Simulation summary

Calculations on TiPb2S3Se3 (P3m1) with rVV10 yield a lowest zone-center optical phonon frequency (negative if imaginary) of -28.23 cm^-1.
Calculations on CaCd2Ga2N4 (Cm) with DFT-HSE06 yield a computed minimum direct band gap of 1.156 eV.
With DFT-r2SCAN, we obtain for NaCuF₂ (sodium copper fluoride) (#194) a median energy of optical excitations of 8.016 eV.
With PBEsol+D3(BJ), we obtain for SrZnS₂O₈ (#164) (remark: doubtful: it includes the strain energy of another functional's geometry) a formation energy of -1.92 eV atom⁻¹.
With HSE12s, we obtain for NbW2C (Cmcm) a D(E) averaged from about 0.2 eV below to about 0.2 eV above EF of 0.469 states/eV per atom.
With DFT-r2SCAN, we obtain for Sc₂NbSiO₇ (#8) a formation energy of -3.23 eV atom⁻¹.
Calculations on intermetallic Cr₂FeAl (#47) ((001)-plane biaxial strain: -2.4%) with optB88-vdW+SOC yield a D(E) averaged from about 0.2 eV below to about 0.2 eV above EF of 0.992 states/eV per atom and a maximum atom-resolved spin moment of 0.004 μ_B.
Calculations on Au₂AlAsS₄ (#1) with DFT-PBEsol yield a ρ of 5.609 g cm⁻³, a mean nearest-neighbor separation of 2.274 Å, an a of 4.772 Å, a b-axis length of 6.445 Å, a cell parameter along the c axis of 6.565 Å and an Au–neighbour distance averaged over the 4 closest atoms of 2.667 Å.
Calculations on intermetallic TiAg₂Al (#225) with WC yield a D(E) averaged from about 0.2 eV below to about 0.2 eV above EF of 0.564 states/eV per atom and a Fermi-surface average of vF of 3.993 10⁵ m/s.
With PET-OMat-S (machine-learned potential), we obtain for VTiCN (P2/m) a B0 of 279 GPa.
With DFT-HSE06, we obtain for TiSi₅C₆ (#156) an elastic stiffness coefficient c13 of 75.26 GPa, an elastic stiffness coefficient c33 of 514.1 GPa, an elastic stiffness coefficient c44 of 40.83 GPa and a Poisson's ratio from the Hill-averaged bulk and shear moduli of 0.296.
Calculations on Ti₄Bi₂Sb₅As (#38) ((010)-plane biaxial strain: +1.2%) with DFT-PBEsol yield a V/N of 21.4 Å3/atom.